Calculated properties

compound  symmetry  functional  cell volume per atom [Å3/atom]
Mo2WS6  Cm  PET-OMAD-S+D3(BJ) (machine-learned potential)  16.3
In2Al2BP5  Cm  r²SCAN  20.3
Mn2IrCoGe2  P-6m2  GGA-PBEsol  12.8
TiZrGe2Si2  C2  PET-OMAD-S (machine-learned potential)  15.9
AlGaNAs  P3m1  GGA-PBE  17.1
Cu3Rh  Cmmm  PET-OMat-S (machine-learned potential)  12.5
Ga2InAs3  Cmc21  PET-OMAD-S (machine-learned potential)  24.5
Mg5PbTe2Se4  Cm  GGA-PBEsol  29.6